Formula & System & Theory & Remark & C_Q(⁶⁷Zn) [MHz] \\
\hline
amorphous InGaZnO4 of low density (4.75 g/cm³) & Zn atom (bonded to 4 O; 2.34 Å from the defect) at interstitial H (charge -1; as a hydroxyl; nearest metals Zn at 2.3 Å, In at 2.6 Å, In at 2.7 Å, In at 2.8 Å and Ga at 2.9 Å) & HSE06 on r2SCAN geometries & such values missed their lab check; a learned potential made the glass; metals trap two of the electrons, and in HSE06 such forms are almost never as stable as charge +1; includes a lasting rearrangement of the glass & 23.9 \\